{"formula": "Cl-passivated Si(111) (one Cl per top-layer Si)", "case": "recoil ejection of SiCl from the surface, one run with SiCl recoiling as a unit at an initial 8.435 eV along the outward normal, bound to the surface by 3 Si–Si bonds, its Si starting 2.06 Å below the uppermost atom, 1.15 nm² supercell at 0 K", "xc": "r2SCAN molecular dynamics", "force pulling the SiCl back (at 10.17 fs) [eV/Å]": 3.18, "force pulling the SiCl back (at 21.46 fs) [eV/Å]": 4.51, "force pulling the SiCl back (at 36.68 fs) [eV/Å]": 3.79, "force pulling the SiCl back (at 53.64 fs) [eV/Å]": 1.86, "force pulling the SiCl back (at 78.43 fs) [eV/Å]": 1.09, "force pulling the SiCl back (at 106.38 fs) [eV/Å]": 0.56}